{"compound": "GaAlSb2", "space_group": "P-4m2", "system": "interstitial Cl, an ordered alloy", "method": "DD-RSH-CAM", "nearest-neighbour distance dNN of Cl (neighbour: Al), charge +1 [Å]": 2.22, "nearest-neighbour distance dNN of Cl (neighbour: Al), charge -1 [Å]": 2.40}